Computed values

Crystal & Space group & Case & Theory & Remark & Result \\
\hline
CrPd4Au3 & I4/mmm & - & TM & - & mean density of states in a window of roughly ±0.2 eV centred on E_F 0.612 states/eV per atom; spin polarization near E_F 50.63 %; largest on-site spin moment 3.159 Bohr magnetons \\
Ga2Ni4YLa & P-6m2 & (0001) plane strained biaxially by +3.6% & DFT (LDA) & - & mean density of states in a window of roughly ±0.2 eV centred on E_F 0.588 states/eV per atom; ΔE vs. the undeformed cell 28.59 meV/atom; average in-plane stress (tensile positive) 7.709 GPa \\
AgPdBr6 & C2/m & - & rev-vdW-DF2 & - & mean density of states in a window of roughly ±0.2 eV centred on E_F 0.352 states/eV per atom \\
ordered SrMg0.5Cd1.5 & Cm & same cell size and shape as Sr2MgAl3 & DFT (r2SCAN) & - & mean density of states in a window of roughly ±0.2 eV centred on E_F 0.661 states/eV per atom; Voigt–Reuss–Hill shear modulus 14.69 GPa; isotropic Young's modulus in the Voigt–Reuss–Hill (VRH) scheme 40.03 GPa; Poisson's ratio (Voigt–Reuss–Hill average) 0.362; isotropic aggregate V_P 3.509 km/s; transverse sound velocity v_t of the polycrystalline aggregate 1.630 km/s \\
AlSb (aluminum antimonide) & P6_3/mmc & - & WC & - & mean density of states in a window of roughly ±0.2 eV centred on E_F 0.370 states/eV per atom; mean Fermi velocity ⟨v_F⟩ 8.211 10⁵ m/s \\
Os2Fe4GaSn & Amm2 & +2.4% biaxial strain in the (010) plane, other dimensions held & LAK & - & mean density of states in a window of roughly ±0.2 eV centred on E_F 0.438 states/eV per atom; spin polarization near E_F -25.38 %; largest on-site spin moment 2.980 Bohr magnetons \\
CoRuMoNb & F-43m & - & WC & - & mean density of states in a window of roughly ±0.2 eV centred on E_F 1.730 states/eV per atom; mean Fermi velocity ⟨v_F⟩ 1.935 10⁵ m/s; spin polarization near E_F -24.37 %; largest on-site spin moment 0.905 Bohr magnetons \\
Co3Fe4Mn & Pmm2 & - & HSEsol & doubtful: it relaxed to a cell whose proportions differ from the given one's by over 8% & mean density of states in a window of roughly ±0.2 eV centred on E_F 0.172 states/eV per atom; spin polarization near E_F 19.11 %; largest on-site spin moment 3.722 Bohr magnetons \\
Pt2Ge3Se5 & R-3m & at a pressure of 3 GPa & hybrid DFT (HSE06) & doubtful & mean density of states in a window of roughly ±0.2 eV centred on E_F 0.339 states/eV per atom \\
Ag2CuSn & P3m1 & - & LAK & - & mean density of states in a window of roughly ±0.2 eV centred on E_F 0.341 states/eV per atom \\
1T''-VTe2 & C2/m & +2% biaxial strain in the (010) plane & vdW-DF-cx & - & mean density of states in a window of roughly ±0.2 eV centred on E_F 0.646 states/eV per atom \\
BiZrSc & I4/mmm & (110) plane strained biaxially by -1.5% & revTPSS & - & mean density of states in a window of roughly ±0.2 eV centred on E_F 1.054 states/eV per atom \\
Ti2VMo2 & R-3m & at 4 GPa & vdW-DF3-opt2 & - & mean density of states in a window of roughly ±0.2 eV centred on E_F 1.266 states/eV per atom \\
Ba3Zn2Sn4 & C2/m & - & optB88-vdW & - & mean density of states in a window of roughly ±0.2 eV centred on E_F 0.256 states/eV per atom \\
Hf3Si5Ge & C2 & same cell size and shape as Ti3Si5Ge & DFT (r2SCAN) & - & mean density of states in a window of roughly ±0.2 eV centred on E_F 0.304 states/eV per atom; Voigt–Reuss–Hill shear modulus 145.1 GPa; isotropic Young's modulus in the Voigt–Reuss–Hill (VRH) scheme 361.1 GPa; Poisson's ratio (Voigt–Reuss–Hill average) 0.244; isotropic aggregate V_P 6.658 km/s; transverse sound velocity v_t of the polycrystalline aggregate 3.874 km/s \\
Nb3MoC4 & I4/mmm & - & MS1 & - & mean density of states in a window of roughly ±0.2 eV centred on E_F 0.411 states/eV per atom \\
Ta5W4Ru & P4/mmm & - & DFT-PBEsol & - & mean density of states in a window of roughly ±0.2 eV centred on E_F 0.495 states/eV per atom; Voigt–Reuss–Hill shear modulus 97.71 GPa; isotropic Young's modulus in the Voigt–Reuss–Hill (VRH) scheme 261.3 GPa; C11 418.6 GPa; C12 198.6 GPa; C13 185.4 GPa \\
Rh3Zr2Y2 & R-3m & - & DFT-PBEsol & - & mean density of states in a window of roughly ±0.2 eV centred on E_F 0.688 states/eV per atom \\
Bi2Ga2Te5 & P-3m1 & - & DFT (LDA) & - & mean density of states in a window of roughly ±0.2 eV centred on E_F 0.387 states/eV per atom \\
Ir2FeGe & Fm-3m & - & DFT (LDA) & - & mean density of states in a window of roughly ±0.2 eV centred on E_F 1.396 states/eV per atom; mean Fermi velocity ⟨v_F⟩ 1.888 10⁵ m/s; spin polarization near E_F -73.98 %; largest on-site spin moment 2.644 Bohr magnetons \\
NbMo4N4 & I4/m & - & SOGGA11 & - & mean density of states in a window of roughly ±0.2 eV centred on E_F 0.383 states/eV per atom \\
AuPt2Te6 & P-31m & - & hybrid DFT (HSE06) & - & mean density of states in a window of roughly ±0.2 eV centred on E_F 0.393 states/eV per atom \\
Ta3NbW2C3 & P3m1 & - & SCAN & - & mean density of states in a window of roughly ±0.2 eV centred on E_F 0.344 states/eV per atom \\
InPt2Y2 & P4/mbm & +3% biaxial (001) strain at constant perpendicular cell length & r²SCAN+SOC & doubtful & mean density of states in a window of roughly ±0.2 eV centred on E_F 0.495 states/eV per atom \\
In3Pt2 & P-3m1 & -1% uniaxial strain parallel to [11-20] & DFT (r2SCAN) & - & mean density of states in a window of roughly ±0.2 eV centred on E_F 0.223 states/eV per atom; axial stress under uniaxial loading (tensile positive) -0.951 GPa \\
GaIn2La3 & P-3m1 & - & DFT-PBEsol & - & mean density of states in a window of roughly ±0.2 eV centred on E_F 0.603 states/eV per atom; Voigt–Reuss–Hill shear modulus 23.07 GPa; isotropic Young's modulus in the Voigt–Reuss–Hill (VRH) scheme 60.77 GPa; C11 97.97 GPa; C12 40.07 GPa; C13 27.71 GPa \\
CuAgNiCo & Pmm2 & +1% strain along the [001] axis, no transverse cell relaxation & DFT (LDA) & - & mean density of states in a window of roughly ±0.2 eV centred on E_F 1.151 states/eV per atom; mean Fermi velocity ⟨v_F⟩ 2.365 10⁵ m/s; spin polarization near E_F -64.58 %; largest on-site spin moment 1.559 Bohr magnetons; E_MCA (positive: easy axis, negative: easy plane) 0.068 meV/atom; K_u 0.908 MJ/m³ \\
Sn2In3Cu2 & C2/m & - & optPBE-vdW & - & mean density of states in a window of roughly ±0.2 eV centred on E_F 0.429 states/eV per atom \\
Ir6VTi & P-6m2 & - & OFR2 & - & mean density of states in a window of roughly ±0.2 eV centred on E_F 0.589 states/eV per atom \\
Hf5Pt4Au & P4/mmm & - & DFT-PBEsol & - & mean density of states in a window of roughly ±0.2 eV centred on E_F 0.857 states/eV per atom; Voigt–Reuss–Hill shear modulus 27.22 GPa; isotropic Young's modulus in the Voigt–Reuss–Hill (VRH) scheme 77.86 GPa; C11 204.2 GPa; C12 185.3 GPa; C13 175.4 GPa \\
Ru4Y3Sb & R-3m & - & BEEF-vdW & - & mean density of states in a window of roughly ±0.2 eV centred on E_F 0.557 states/eV per atom \\
Cd2Au2ScY & P4/mmm & +3% biaxial (110) strain at constant perpendicular cell length & DFT (r2SCAN) & - & mean density of states in a window of roughly ±0.2 eV centred on E_F 0.471 states/eV per atom; ΔE vs. the undeformed cell 21.86 meV/atom; average in-plane stress (tensile positive) 5.354 GPa \\